DFT results

Task: estimate the rev-vdW-DF2 result for Al-terminated NiAl(100) with one Ni atom 1.4 Å below the surface replaced by O (relaxed O position: off-site) (remark: this method missed its lab check on pure metals; the clean slab may be magnetic).
Answer: substitutional formation energy (O from H2O(g) − H2(g), Ni to ferromagnetic solid Ni) -1.14 eV

Q: What does rev-vdW-DF2 give for Br substituting for one Cu atom at a depth of 2.5 Å in Cu(110) (remark: this method missed its lab check on pure metals)?
A: The E_sub (Br from HBr(g) − ½H2(g), Cu to Cu(s)) is 2.08 eV and the E_seg (vs. equivalent site 3.7 Å deep, negative when this site is preferred) is -0.09 eV.

Task: estimate the RPBE on rescaled rev-vdW-DF2 geometries result for Pt in place of one Rh atom 0.8 Å below the Si-terminated MnP-type RhSi(011) surface (axes b < a < c) (remark: the same calculation in rev-vdW-DF2 missed its lab check on pure metals).
Answer: E_f(Pt_Rh) with respect to solid Pt and Rh -0.10 eV and E_seg (vs. equivalent site 3.3 Å deep, negative when this site is preferred) -0.22 eV

Task: estimate the RPBE on rescaled rev-vdW-DF2 geometries result for Ta in place of one Sc atom 2.6 Å below the Al/Sc-terminated Al3Sc(111) surface (remark: the same calculation in rev-vdW-DF2 missed its lab check on pure metals).
Answer: E_f(Ta_Sc) with respect to solid Ta and Sc 0.67 eV and E_seg (vs. equivalent site 4.9 Å deep, negative when this site is preferred) -0.17 eV

Q: What does BEEF-vdW on rescaled rev-vdW-DF2 geometries give for Ru_Al in Al3Ta(110) (Al-terminated, top-plane site) (remark: the same calculation in rev-vdW-DF2 missed its lab check on pure metals)?
A: The E_f(Ru_Al) with respect to solid Ru and Al is 0.88 eV and the E_seg (vs. equivalent site 5.3 Å deep, negative when this site is preferred) is 0.19 eV.

Task: estimate the RPBE on r²SCAN geometries result for Sn on Ta's site in amorphous Ta2N (mean over sites) (remark: not checked against measurements; a learned potential made the glass).
Answer: substitutional formation energy referenced to bulk Sn and bulk Ta 2.19 eV

Task: estimate the PBEsol on r²SCAN geometries result for Ru-site Ti in amorphous Ru80P20 (avg. over sites) (remark: not checked against measurements; a learned potential made the glass).
Answer: substitutional formation energy referenced to bulk Ti and bulk Ru -1.80 eV

Task: estimate the BEEF-vdW on rescaled rev-vdW-DF2 geometries result for F in place of one Ru atom 0.2 Å below the Ru/Si-terminated CsCl-type RuSi(110) surface (F relaxes off the site) (remark: the same calculation in rev-vdW-DF2 missed its lab check on pure metals).
Answer: E_sub (F from HF(g) − ½H2(g), Ru to Ru(s)) 0.73 eV and E_seg (vs. equivalent site 4.2 Å deep, negative when this site is preferred) -3.57 eV

Q: What does rev-vdW-DF2 give for substitutional B at the Mo site 1.1 Å below the Si-terminated (112) surface of tetragonal MoSi2 (relaxed B position: off-site) (remark: this method missed its lab check on pure metals; metastable, as a structure with a displaced host atom lies lower)?
A: The substitution energy of B for Mo (B referenced to gas-phase BH3 minus 3/2 H2, Mo to solid Mo) is 2.86 eV.

Q: What does r²SCAN+rVV10 on rescaled rev-vdW-DF2 geometries give for W in place of one Ru atom 4.3 Å below the Al-terminated RuAl(100) surface (remark: the same calculation in rev-vdW-DF2 missed its lab check on pure metals)?
A: The E_f(W_Ru) with respect to solid W and Ru is 1.32 eV.

Q: What does r²SCAN+rVV10 on rescaled rev-vdW-DF2 geometries give for B in place of one Ta atom 4.6 Å below the Ta(110) surface (remark: the same calculation in rev-vdW-DF2 missed its lab check on pure metals)?
A: The substitution energy of B for Ta (B referenced to gas-phase BH3 minus 3/2 H2, Ta to solid Ta) is 0.76 eV.

Task: estimate the BEEF-vdW on rescaled rev-vdW-DF2 geometries result for B in place of one Si atom 0.6 Å below the Si-terminated C54-TiSi2(111) surface (axes a < b < c) (remark: the same calculation in rev-vdW-DF2 missed its lab check on pure metals; the clean surface is partly reconstructed).
Answer: substitution energy of B for Si (B referenced to gas-phase BH3 minus 3/2 H2, Si to solid Si) -0.09 eV and E_seg (vs. equivalent site 4.4 Å deep, negative when this site is preferred) -0.60 eV